| Formula | Space group | Case | Functional | Remark | Result |
|---|---|---|---|---|---|
| Mo | Im-3m | ordered alloy with Ag on 1 of 16 Mo sites, neutral Mo15Ag cell of symmetry Pm-3m, in tension along [100], other stresses relaxed | r2SCAN | - | lateral strain ε_lat parallel to [010] at 12.5% axial extension -3.8 %; lateral strain ε_lat parallel to [010] at 13.8% axial extension -4.3 %; lateral strain ε_lat parallel to [010] at 15% axial extension -4.8 % |
| gallium zinc oxide (amorphous, 1 Ga per 1 Zn) | - | O atom (bonded to 1 Ga and 3 Zn; 2.99 Å from the defect) at interstitial H (charge -1; as H on metal; nearest metals Zn at 1.6 Å, Zn at 1.8 Å, Ga at 3.1 Å, Ga at 3.2 Å and Zn at 3.3 Å) | r2SCAN | such values missed their lab check; a learned potential made the glass; usually not the lowest form at this charge | oxygen-17 quadrupolar coupling C_Q 2.40 MHz; asymmetry η_Q of the quadrupole coupling tensor 0.86 |
| N on Ge's site near the interface of pseudomorphic Si0.5Ge0.5 on Si(001) | - | d_int = 3.1 Å (in Si0.5Ge0.5, from interface #1) | HISS | one site in one model; the same calculation in HSE06 missed its lab check | (+1/0) charge transition level above the VBM of Si0.5Ge0.5 0.04 eV; (0/-1) charge transition level above the VBM of Si0.5Ge0.5 0.58 eV |
| inward B diffusion at Ru(10-10) | - | boron coverage 1.4 nm⁻², from the most favorable site on the surface to the most favorable one at most 2.15 Å beneath it | r²SCAN+rVV10 + harmonic transition-state theory on rescaled rev-vdW-DF2 geometries and vibrations | not checked against measurements | log₁₀(k/s⁻¹) at 200 °C -3.7; log₁₀(k/s⁻¹) at 300 °C -0.8; log₁₀(k/s⁻¹) at 400 °C 1.2 |
| initially bare β-Si3N4(10-10), then modified (added HF: 0.8 per nm²) | - | recoil ejection of NH from the surface, single 9.198 eV recoil event, entire NH fragment knocked perpendicularly away from the surface, initially held by 2 N–Si bonds with its N atom 2.06 Å lower than the highest atom, lateral cell area 1.32 nm², 0 K | r²SCAN molecular dynamics | - | maximum displacement magnitude among slab atoms when the NH has just cleared the surface 0.33 Å |
| reactant complex of the gas-phase abstraction Sc(MeCp)3 + CH3 → Sc(cyclo[C(CH2)CHCHCHCH])(MeCp)2 + CH4 | - | S = 1/2 | ωB97X-D3(BJ) | - | entropy relative to the separated reactants at 298 K and 1 bar -119.5 J/(mol K); d(Sc–C) of the additional bond between the reactants 2.23 Å; Sc–C Mayer BO (additional inter-reactant bond) 1.03; Hirshfeld partial charge summed over the first reactant's atoms 0.31 e; fragment spin population of reactant 1 0.99 |
| a free-standing (011) film of 8 cation layers cut from non-polar orthorhombic (Pbcn) HfO2 | - | indexed on a 4.9 × 5.7 × 5.2 Å cell, with 3 H2O taken up on each face per 38 Å² cell | r²SCAN+rVV10 | not checked against measurements | average bond length in cation layer 1 from the surface (averaged over both surfaces) 2.075 Å; average bond length in cation layer 2 from the surface (averaged over both surfaces) 2.080 Å; average bond length in cation layer 3 from the surface (averaged over both surfaces) 2.082 Å; average bond length in cation layer 4 from the surface (averaged over both surfaces) 2.081 Å |
| Pd solute atom at the [1-10]-axis Σ11 symmetric tilt CSL boundary on the (332) plane of fcc Cu | - | 1 solute atom per 1.20 nm² | r2SCAN | only its sign was checked against measurements | ΔW_sep per solute atom (Rice-Wang), solute at the most stable site of either fracture surface, negative for embrittlement 0.08 eV; Δ(2γ_int), solute at its most stable site on either fracture surface 0.01 J/m2 |
| bare tetragonal SrTiO3(001), SrO-ended | - | ordered monolayer of the alcohol C12H26O (R-OH → RO* + H*, R = dodecyl, H* on a surface anion), 3-molecule cell, 4.95 molecules/nm² | rev-vdW-DF2 | this kind of calculation missed its lab check; such changes were mostly too negative | ΔΦ (vacuum level shift, no band bending) 1.74 eV |
| indium zinc oxide (amorphous, 1 In per 5 Zn) | - | Zn atom (bonded to 4 O; 2.68 Å from the defect) at interstitial H (charge +1; as a hydroxyl; nearest metals Zn at 2.3 Å, Zn at 2.4 Å, Zn at 2.6 Å, Zn at 2.7 Å and Zn at 2.8 Å) | LAK on r²SCAN geometries | such values missed their lab check; a learned potential made the glass; includes a lasting rearrangement of the glass; the sign means little, as η is near 1 | electric quadrupole interaction constant C_Q(⁶⁷Zn) 11.7 MHz |
| Ta2C (tantalum hemicarbide) | P-3m1, trigonal | solute Be atoms, chemical potentials bounded by the elemental phases or spontaneous vacancy formation, competing compounds not considered | PBEsol on r²SCAN geometries | not checked against measurements | Q_int (equilibrium, Ta-rich, from the most stable site) 3.41 eV; Q_int (equilibrium, C-rich, from the most stable site) 3.33 eV |
| TaN (tantalum mononitride) | P-62m, hexagonal | interstitial Mg (Mg_i) diffusion | r2SCAN | - | Bader charge of Mg in the lowest-energy configuration 1.58 e; m_Mg, lowest-energy state 0 μB; relaxation volume Ω_rel of the lowest-energy state 12.0 Å³; closest Mg-N contact in the lowest-energy structure 2.05 Å; closest Mg-Ta contact in the lowest-energy structure 2.29 Å |
| gaseous YCl2(NiPr2) | - | name: dichloro(diisopropylamido)yttrium | ωB97M-V//ωB97X-D3(BJ) | - | Y 5s AO contribution to the excess-electron MO (rearranged anion) 44 %; Y 4d AO contribution to the excess-electron MO (rearranged anion) 29 %; attached-electron orbital fraction outside the space of occupied free-atom shells at the rearranged anion geometry 24 %; root-mean-square radius of the orbital occupied by the excess electron in the rearranged anion 2.3 Å |
| cubic calcium fluoride | - | O on the F site next to La on the Ca site, charge 0, atom: O with 1 La at 2.17 Å, 3 Ca at 2.31 Å and 3 F at 2.81 to 2.82 Å, part of the defect | HSE06 ΔSCF on r²SCAN geometries | such values missed their lab check | O 1s BE shift referenced to the oxygen-on-fluorine defect with charge -1 1.42 eV |
| perovskite BaTiO3 with 1 La for Ba and 1 Na for Ba in 8 formula units | - | lowest arrangement found, stress-free, space group Cm | r²SCAN+rVV10 | not checked against measurements | O character of the VBM 0.99; Ti-projected weight of the conduction band edge 0.93; O-projected weight of the conduction band edge 0.06 |
| Al(C2H5)(CH3) on the Al-terminated (110) surface of D0₂₃ ZrAl3 | - | - | optB88-vdW//rev-vdW-DF2 | the same calculation in rev-vdW-DF2 missed its lab check; some starts fell apart, so it may be short-lived | formation energy referenced to solid Al and gas-phase CH4 and H2 1.16 eV |
| monoclinic P21/c Hf0.5Zr0.5O2 with 6.25% cation-site K doping and 4.69% of O sites vacant for charge compensation | - | zero pressure, one Hf15Zr15K2O61 SQS | LDA | not checked against measurements | average high-frequency dielectric constant ε_∞ 4.96 |
| Cl diffusion along the coincidence interface of Mo(110) with bcc Ta(110) | - | matched at 9:8 surface cells, rotated by 19.5°, Ta strained by 1.1% and 1.1% | PBEsol | the same calculation in r2SCAN missed its lab check; an idealized interface; metastable, as the host can rebuild around the defect; an atom of the conductor has entered the other material | migration energy of the substitutional chlorine–molybdenum vacancy complex along [-111] 4.98 eV; migration energy of the substitutional chlorine–molybdenum vacancy complex along [1-12] 4.98 eV |
| α-Al2O3 | R-3c | Ga on Al's site next to Ge on Al's site, charge 0, spin 1/2, about C3 symmetry, nucleus: Al with 6 O at 1.84 to 1.99 Å, 3.47 Å from the atom with the most spin, mean of 3 alike | DD-PBE0 on HSE06 geometries | this charge is never the stable one | ²⁷Al nuclear quadrupole coupling constant (NQCC) -3.34 MHz; Voronoi spin population of the atom 0.002 electrons |
| AlN | P63mc | Sc on Al's site at the threading mixed (a+c) dislocation, Burgers vector 1/3⟨11-23⟩, line along [0001], glide plane (1-100), lowest core structure found, one defect per 10.0 Å of line | HSE06 on r²SCAN geometries | the same calculation in r2SCAN missed its lab check in Si; may not be converged with the cell's size | defect–dislocation binding energy at E_F = E_V + 1.35 eV, positive for attraction 1.77 eV; defect–dislocation binding energy at E_F = E_V + 4.15 eV, positive for attraction 2.10 eV |
| H-passivated Ge(111), one H per top Ge | - | reaction Ge-H* + AlMe3 → Ge-AlMe2* + CH4 (ligand exchange on a hydrogen-ended surface), 1.25 nm² slab cell | ωB97M-V//r²SCAN+rVV10 with a CCSD(T) cluster correction | not checked against measurements | barrier height referenced to the adsorbed state 1.07 eV; transition-state energy relative to the separated reactants 0.61 eV; barrier for the back reaction of the adsorbed products 1.75 eV; max(E_j − E_i) over all states i and later states j of the reaction path, including the desorbed state 1.07 eV |
| Si–O bond scission in aqueous SiF3-OSi(OH)2F, a molecular model of SiO2, by H2O with the aid of H3PO4 | - | associative pathway, 3 additional explicit waters, etchant concentration 1 mol/L | ωB97M-V/SMD//B3LYP-D4 | this method missed its lab check; rough, as its top isn't a saddle | gas-phase electronic contribution to the activation free energy at 25 °C 50.2 kJ mol⁻¹; solvation contribution to the Gibbs free energy of activation (implicit solvent, 25 °C) -8.3 kJ mol⁻¹; zero-point correction to the Gibbs free energy barrier at 25 °C -0.5 kJ mol⁻¹; thermal enthalpy part of the Gibbs energy barrier at 25 °C 0.8 kJ mol⁻¹; −TΔS contribution to ΔG‡ at 25 °C -3.3 kJ mol⁻¹ |
| SiO2(101) (α-cristobalite, 4.9 single silanols/nm²) | - | reaction O-AlMeCl* + H2O2 → O-AlCl(OOH)* + CH4 (co-reactant's ligand exchange; following O-H* + AlMe2Cl → O-AlMeCl* + CH4; the grafted Al is bonded to one O and one OH of the surface), periodic cell with a 1.63 nm² cross section | transition-state theory on RPBE//r²SCAN+rVV10 | r2SCAN+rVV10 missed its lab check on barriers | common logarithm of the reaction rate in s⁻¹ per open site under 1 Torr of reactant gas at 100 °C -6.6; common logarithm of the reaction rate in s⁻¹ per open site under 1 Torr of reactant gas at 200 °C -5.1; common logarithm of the reaction rate in s⁻¹ per open site under 1 Torr of reactant gas at 300 °C -4.1; common logarithm of the reaction rate in s⁻¹ per open site under 1 Torr of reactant gas at 400 °C -3.3; log_10 k(100 °C) for barrier crossing by the adsorbed reactant (k in s⁻¹) 0.7; log_10 k(200 °C) for barrier crossing by the adsorbed reactant (k in s⁻¹) 3.1 |
| clean Co(0001) | - | O atom (bonded to S) of intact adsorbed MeSO3H, at a coverage of 1.19/nm² | RPBE ΔSCF on r²SCAN+rVV10 geometries | its lab check passed, but had no case like this; at best metastable, as a reacted form is lower | O 1s BE (vs. E_F, one-point calibration to experiment) 532.22 eV |